Calculated properties

Formula, Symmetry, System, Method, Remark, Result
trigonal ZrTaSeTe₃, P3m1, "neutral Te monovacancy (VTe) (site 1 of 3), 24-atom cell", HSE06+D3(BJ), -, electronic density of states near the Fermi level (within about 0.4 eV) 0.236 states/eV per atom
stannite Cu₂HgSiTe₄, I4̄2m, "substitutional Pt on the Si site (PtSi), 1 in 5", DFT-r2SCAN, -, energy of substitution 0.46 eV
Ag2In2SeTe3, C2, "Sn substituting for In, 1 in 8", DFT-HSE06, -, calculated width of the largest electronic gap close to EF 0.488 eV; calculated gap between the highest occupied and lowest unoccupied levels 0.000 eV
orthorhombic gallium monoxide (GaO), Immm, -, SevenNet-l3i5 (machine-learned potential), doubtful: it relaxed to a cell whose proportions differ from the given one's by over 8%, average volume per atom 14.5 Å³/atom
Y₃PTe₂, -, "(101̄0) thin film, about 11 Å thick (on the ordered crystal's own axes), with Se for the outermost Te", HISS, -, calculated energy band gap 0.00 eV
trigonal ordered Sn₁.₅Si₅.₅C, P3m1, -, DFT-r2SCAN, -, heat of formation 0.36 eV per atom
NiCuAl, I4mm, -, DFT-PBEsol, without LO-TO splitting, highest-frequency Γ mode without LO–TO splitting 313 cm⁻¹
Mg4Pd2GaAl, P-6m2, "Au substituting for Pd (next to 3 Al and 8 Mg), 1 in 8", r2SCAN+SOC, doubtful, electronic density of states near the Fermi level (within about 0.4 eV) 0.237 states/eV per atom
triclinic Mo₂RuTe₄, P1̄, -, DFT-HSE06, -, calculated energy band gap 0.52 eV
orthorhombic Sc₄S₃, Cmmm, "neutral S monovacancy (VS) (site 1 of 2), 28-atom cell", r2SCAN-L, -, electronic density of states near the Fermi level (within about 0.4 eV) 0.653 states/eV per atom
monoclinic ordered Hf₀.₅Ti₀.₅Se₂, C2/m, "nanosheet, 2 layers", r2SCAN+D3(BJ), -, valence band maximum below the vacuum level 5.57 eV
tetragonal ordered In₀.₈Ga₀.₂As, I4̄m2, "neutral As monovacancy (VAs) (site 1 of 3), 30-atom cell, from the pure elements", PET-OMAD-S+D3(BJ) (machine-learned potential), -, defect formation energy 2.02 eV
monoclinic Ni₈CuSn₂Sb, Cm, "neutral Sb-on-Cu antisite (SbCu), 48-atom cell, from the pure elements", DFT-HSE06, doubtful: it includes the strain energy of another functional's geometry, defect formation energy 1.00 eV
tetragonal Ti₂RuAu, P4/mmm, "(110) surface, 8.6 Å film", DFT-r2SCAN, -, vacuum work function 4.36 eV
triclinic Li₅CuO₄, P1̄, "(100) surface, 13.2 Å film", DFT-HSE06, -, average nearest-neighbor distance 1.870 Å; height difference between the highest and lowest nuclei in the film 11.77 Å; minimum interatomic distance 1.796 Å
tetragonal thorium nitride iodide (ThNI), P4/nmm, "nanosheet, 1 layer", rVV10, -, electron affinity (EA) 3.36 eV